Simulation summary

Within DFT-r2SCAN, Ba3SrC8 (space group C2) is found to have a formation energy of -0.18 eV per atom.
LaCoSn5 (space group P4/mmm) was studied in optB86b-vdW, where its formation energy equals -0.36 eV per atom.
Within r2SCAN+SOC, NbTiSi4 (space group No. 12) (remark: doubtful: it includes the strain energy of another functional's geometry) is found to have a formation energy of -0.36 eV per atom.
Within DFT-PBEsol, TaNi6Cd (space group No. 123) is found to have a formation energy of -0.19 eV per atom.
EuInAlGe2 (space group No. 156) was studied in DFT-r2SCAN, where its formation energy equals -0.44 eV per atom.
Within SOGGA11, CaIrCuSi2 (space group No. 119) is found to have a formation energy of -0.60 eV per atom.
Ti2GaC (space group No. 160) was studied in TM, where its formation energy equals -0.83 eV per atom.
Within r2SCAN+D3(BJ), WMo3S8 (space group No. 187) is found to have a formation energy of -1.05 eV per atom.
Within BEEF-vdW, GaAl3N3P (space group No. 156) is found to have a formation energy of -0.81 eV per atom.
BaCaAg2AsP (space group No. 12) was studied in DFT-HSE06, where its formation energy equals -0.85 eV per atom.
Cu3BiSe4 (space group No. 215) was studied in DFT-PBEsol, where its formation energy equals -0.15 eV per atom.
Within SCAN, Li2SrI4 (space group No. 12) (remark: doubtful: it includes the strain energy of another functional's geometry) is found to have a formation energy of -1.74 eV per atom.